With HISS, we obtain for a (010) slab of orthorhombic dicopper tin trisulfide (Cu2SnS3) (space group Fdd2) (5.7 Å thin film) (remark: doubtful: it includes the strain energy of another functional's geometry) a surface energy of 0.53 J/m².
With DFT (PBEsol), we obtain for a (11-20) slab of trigonal AlGa3PAs3 (space group P3m1) (7.9 Å thin film) a surface energy of 0.65 J/m².
Calculations on orthorhombic AlIn3SbP2As (space group Ima2) with PET-OMAD-S+D3(BJ) (machine-learned potential) yield a bulk modulus of 63 GPa.
With r²SCAN+D3(BJ), we obtain for a 2D slab of monoclinic Bi5SbS4Te5 (space group Cm) (2-layer-thick film) (remark: doubtful) an ionization potential of 5.80 eV.
Calculations on a Mn_Bi center (5-fold site) in tetragonal Bi2SnAu (space group P4/nmm) (site fraction 1/16) with r2SCAN meta-GGA yield a lattice constant a of 3.983 Å, a lattice constant c of 14.51 Å, a mean distance from the doped site to its 5 nearest neighbours of 2.909 Å and a change in volume per atom of -1.307 %.
Calculations on a Ge_C center in tetragonal CuRbC2 (space group P42/mmc) (site fraction 1/16) with SevenNet-l3i5 (machine-learned potential) yield a substitution energy of 2.04 eV.
With r2SCAN meta-GGA, we obtain for orthorhombic PtHfGe (space group Pnma) a volume of 16.7 Å³ per atom.
Calculations on a (100) slab of monoclinic Bi2Ba4S (space group C2/m) (12.3 Å thin film) with r²SCAN+SOC yield an ionization potential of 2.08 eV.